Simulation summary

DFT (r2SCAN) gives the Ta–In complex (TaHf–InHf) in monoclinic HfO2 (P21/c) (in the q = 0 charge state) (remark: such values missed their lab check, which had only other elements) a Hf 4f binding energy shift relative to defect-free bulk in the initial-state approximation (single atom 4.4 Å from the defect centre) of -0.05 eV and a Hf 4f binding energy shift relative to defect-free bulk in the initial-state approximation (single atom 4.5 Å from the defect centre) of 0.09 eV.